We ran r2SCAN meta-GGA on Zr diffusing by the vacancy mechanism in hexagonal Ta2AlC in No. 194 (initial configuration Zr on Al site plus V(Al), ground-state pair has Zr shifted to the Ta site) and found that its m_Zr at the TS is 0 μB, its V_rel (saddle point) is 7.6 Å3, its closest Zr-Ta contact in the saddle-point configuration is 2.67 Å and its closest Zr-Al contact in the saddle-point configuration is 2.69 Å.